Formula & Space group & Case & experiment & Method & Remark & Result \\
\hline
rutile TiO₂ & - & +1% equibiaxial strain in (001) & unstrained TiO2 (rutile, P42/mnm): electronic permittivity = 7, refractive index = 2.903 (at 589 nm, higher of two principal indices), size of the birefringence = 0.287 (mean value) & r2SCAN & - & ε∞ (isotropic average) 6.952; zero-frequency electronic refractive index (directional average) 2.637; birefringence Δn (ne − no) 0.259 \\
Ba₂SrTi₃O₉ & P4mm & -2.4% equibiaxial strain in (001) & - & PBEsol & - & relative change in the (001) interplanar spacing 3.999 % \\
Pb3SSe2 & Immm & - & - & LDA & doubtful: the gap is so narrow that the bands may be crossed or inverted & calculated bandgap 0.1 eV \\
ZrSi₂O₆ & C222 & - & - & PBE & - & calculated bandgap 5.0 eV \\